Computed values

[PBEsol on HSE06 bands+SOC] 2H-SiC (P63mc), -4.5% uniaxial strain along [0001] (remark: doubtful): average electron mobility perpendicular to the stress at 300 K = 802.6 cm²/Vs, isotropically averaged hole mobility (T = 300 K) = 461.8 cm²/Vs, mean transverse hole mobility μ_h (⊥ loading axis, T = 300 K) = 268.2 cm²/Vs; vs experiment: SiC (6H, P63mc): electron mobility = 400 cm²/(V s) (298 K, Hall mobility, n-type, donor concentration 1e16 cm-3); unstrained SiC (4H, P63mc): hole mobility = 115 cm²/(V s)